First-principles data

According to DFT (r2SCAN), Cu3InO2 [Pmma, no. 51] (remark: doubtful) has a length of lattice vector a of 7.081 Å.